Mg₂Si₂As₃P (space group #5)
functional: PBEsol
mean electron effective mass: 0.34 m_e

AgGa₄AlSe₈ (space group #111)
functional: HSE06
mean electron effective mass: 0.18 m_e

LaCuHfS₄ (space group #74)
functional: r2SCAN
mean electron effective mass: 0.30 m_e

AlB₅Sb₅As (space group #6)
functional: PBEsol
mean electron effective mass: 0.34 m_e

NaLi₃ZrSe₄ (space group #215)
functional: LDA+SOC
mean electron effective mass: 1.03 m_e

Y4InGaN6 (space group P2/m)
functional: r2SCAN
remark: doubtful
mean electron effective mass: 0.40 m_e

MgZn4Se2Te3 (space group R3m)
functional: r2SCAN
mean electron effective mass: 0.14 m_e

Mg₄InGaP₂N₈ (space group #6)
functional: r2SCAN
mean electron effective mass: 0.30 m_e

pentalithium aluminate (space group #10)
functional: r2SCAN
mean electron effective mass: 0.62 m_e

La₄InAgS₈ (space group #216)
functional: r2SCAN
mean electron effective mass: 0.30 m_e

GaAl₃As₂Sb₂ (space group #115)
functional: SCAN
mean electron effective mass: 0.09 m_e

LiK₂BiI₆ (space group #146)
functional: PBEsol+D3(BJ)
mean electron effective mass: 0.74 m_e

SnGe₃Se₂Te₂ (space group #8)
functional: HISS
remark: doubtful: it relaxed to a cell whose proportions differ from the given one's by over 8%
mean electron effective mass: 0.20 m_e

BaCaCdAs₂ (space group #36)
functional: r2SCAN
mean electron effective mass: 0.34 m_e

BaSrCl₄ (space group #166)
functional: rev-vdW-DF2
mean electron effective mass: 0.38 m_e

Ba₃MgO₄ (space group #221)
functional: PBEsol
mean electron effective mass: 0.25 m_e